Simulation summary

crystal & case & method & remark & Bader charge of the reacting Pt atom at the transition state [e] & Bader charge of the reacting H atom at the transition state [e] \\
\hline
bare Pt(111) surface & reaction C2H5O* → C2H4O + H* at a full inhibitor layer of ethanol (bound by EtOH → C2H5O* + ½ H2; 4.2 per nm²), in-plane cell area 1.67 nm² & r2SCAN+rVV10 & other bonds change too & -0.07 & 0.11 \\